Y3O4F [Cc] was studied in DFT (r2SCAN), where its computed bandgap equals 4.51 eV.